According to DFT (r2SCAN), the fcc Rh(111) / 3.6 N atoms per nm² / fcc Rh(111) junction (listed from the bottom up, close-packed rows parallel, the two leads aligned) (remark: an idealized interface) has a net Bader charge per area of the N of -3.2 e/nm².

At the DFT (r2SCAN) level, the C54 TiSi2(001) / 3.4 N atoms per nm² / C54 TiSi2(001) junction (listed from the bottom up, close-packed rows parallel, with a the shortest axis and c the longest) (remark: an idealized interface) shows a net Bader charge per area of the N of -7.5 e/nm².

At the DFT (r2SCAN) level, the bcc Mo(110) / 7.1 N atoms per nm² / bcc Mo(110) junction (listed from the bottom up, close-packed rows parallel) (remark: an idealized interface) shows a net Bader charge per area of the N of -10.8 e/nm².